With binary-encounter-Bethe (BEB) theory on G0W0 levels//ωB97X-D3(BJ), we obtain for gaseous Rh(NO) (name: nitrosylrhodium) (remark: not checked against measurements) an electron-impact ionisation rate coefficient for Maxwellian electrons at kT = 2 eV of 9.9e-16 m³/s, an electron-impact ionisation rate coefficient for Maxwellian electrons at kT = 3 eV of 5.4e-15 m³/s, an electron-impact ionisation rate coefficient for Maxwellian electrons at kT = 5 eV of 2.4e-14 m³/s and an electron-impact ionisation rate coefficient for Maxwellian electrons at kT = 10 eV of 9.5e-14 m³/s.
Calculations on gaseous Ge(SH)4 (name: tetrakis(sulfanyl)germane) with binary-encounter-Bethe (BEB) theory on G0W0 levels//ωB97X-D3(BJ) (remark: not checked against measurements) yield an electron-impact ionisation rate coefficient for Maxwellian electrons at kT = 2 eV of 7.4e-16 m³/s, an electron-impact ionisation rate coefficient for Maxwellian electrons at kT = 3 eV of 5.8e-15 m³/s, an electron-impact ionisation rate coefficient for Maxwellian electrons at kT = 5 eV of 3.5e-14 m³/s and an electron-impact ionisation rate coefficient for Maxwellian electrons at kT = 10 eV of 1.6e-13 m³/s.